Task: estimate the DFT (r2SCAN) result for the (311) twin boundary in rutile SnO2 (remark: not checked against measurements).
Answer: W_sep referenced to bulk-cut surfaces after relaxation 2.47 J m-2 and ideal work of cleavage of the bulk crystal on the GB planes 3.50 J m-2

Task: estimate the DFT (r2SCAN) result for a (210) twinning interface in monoclinic ZrO2 (remark: not checked against measurements).
Answer: W_sep referenced to bulk-cut surfaces after relaxation 1.87 J m-2 and ideal work of cleavage of the bulk crystal on the GB planes 3.53 J m-2

Q: What does DFT (r2SCAN) give for the Σ77 (645)[11-2] symmetric tilt grain boundary in diamond-cubic Si (remark: not checked against measurements; may depend on the cell's size)?
A: The W_sep referenced to bulk-cut surfaces after relaxation is 2.45 J m-2.

Task: estimate the DFT (r2SCAN) result for the Σ43 (335)[1-10] symmetric tilt grain boundary in bcc W (remark: not checked against measurements).
Answer: W_sep referenced to bulk-cut surfaces after relaxation 5.57 J m-2 and ideal work of cleavage of the bulk crystal on the GB planes 7.71 J m-2

Task: estimate the DFT (r2SCAN) result for the fcc Al Σ17 [001](530) symmetric tilt GB (remark: not checked against measurements).
Answer: W_sep referenced to bulk-cut surfaces after relaxation 1.69 J m-2 and ideal work of cleavage of the bulk crystal on the GB planes 2.31 J m-2

Task: estimate the DFT (r2SCAN) result for the Σ97 (5 5 12)[1-10] symmetric tilt grain boundary in bcc Ta (remark: not checked against measurements; may depend on the cell's size).
Answer: W_sep referenced to bulk-cut surfaces after relaxation 4.93 J m-2

Q: What does DFT (r2SCAN) give for the Σ9 (114)[1-10] symmetric tilt grain boundary in diamond-cubic Ge (remark: not checked against measurements; a lower structure may exist; may depend on the cell's size; the boundary is a wide layer)?
A: The W_sep referenced to bulk-cut surfaces after relaxation is 2.28 J m-2.

Q: What does DFT (r2SCAN) give for the Σ29 (423)[11-2] symmetric tilt grain boundary in diamond-cubic C (remark: not checked against measurements)?
A: The W_sep referenced to bulk-cut surfaces after relaxation is 7.67 J m-2 and the ideal work of cleavage of the bulk crystal on the GB planes is 11.83 J m-2.